{"formula": "Co2TeSeS2", "sg": "Pm", "case": "1 + 1 superlattice", "xc": "PBEsol+DMFT", "remark": "doubtful: the result may owe much to the strain of another method's geometry", "largest lasting moment of a d shell in the paramagnet [μB]": 0.322, "mass enhancement of the quasiparticles": 1.402}
{"formula": "NbNi2", "sg": "Immm", "xc": "r2SCAN", "energy of formation [eV per atom]": -0.2}
{"formula": "La2Y2GePTe2", "sg": "Cmm2", "case": "2 + 2 superlattice", "xc": "HSE06", "density of states within about 0.4 eV of the Fermi level [states/eV per atom]": 0.239}
{"formula": "Sr2FeCuO4", "sg": "C2/m", "case": "2 + 2 superlattice", "xc": "MACE-MPA-0 (machine-learned potential)", "remark": "not the ground state; doubtful: it relaxed to a cell whose proportions differ from the given one's by over 8%", "shear modulus (Hill average) [GPa]": 37.82, "Young's modulus (Hill average) [GPa]": 98.78, "Poisson's ratio (Hill average)": 0.306, "longitudinal speed of sound in a polycrystal [km/s]": 5.239, "transverse speed of sound in a polycrystal [km/s]": 2.771, "elastic Debye temperature [K]": 373.0}